First-principles data

r2SCAN + a Boltzmann size-effect model predicts that B2 ScAg [No. 221] ((111)-oriented single crystal, current in the (111) plane at 90° to [10$\bar{1}$], completely diffuse boundary scattering at the surfaces) (remark: not checked against measurements; its bulk resistivity comes from a calculation that missed its lab check) has a 295 K resistivity of a 5 nm-thick film of 31.9 micro-ohm cm, a 295 K resistivity of a 10 nm-thick film of 25.1 micro-ohm cm and a 295 K resistivity of a 20 nm-thick film of 21.9 micro-ohm cm.

r2SCAN predicts that interstitial O in amorphous In-Ga-Zn oxide (In:Ga:Zn = 5:1:6) (at a site where it rests at charge 0 as a peroxide ion, with O bonded to In at 2.24 Å, In at 2.31 Å, Zn at 2.42 Å, and O bonded to In at 2.20 Å, In at 2.31 Å, In at 2.35 Å, Fermi level at the conduction band minimum, against ½O2) (remark: a learned potential made the glass; not checked against measurements, and a related check on crystals missed; a single hole may be bound too weakly; one site in one model) has a ΔE$_{f}$ (charge -1) of -0.20 eV.